Computed values

Crystal & Case & Method & Remark & In 3d5/2 chemical shift referenced to the substrate's own In 3d5/2 line [eV] \\
\hline
amorphous InGaZnO$_4$ with 6.9 OH groups/nm² & surface In atom (bonded to 4 O, and to 2 F of the adsorbate; 1.2 Å below the adsorbate-free surface's top heavy atom) beside reacted ClF3 (split into ClF2O (with O from the slab, on In) and F (on In)), coverage 0.86 × 10¹⁴ cm⁻² & PBEsol ΔSCF on r2SCAN+rVV10 geometries & its lab check passed, but had no case like this; one small patch, and a learned potential made the glass; the surface is metastable, as it has a lower form; other products may be lower & 0.33 \\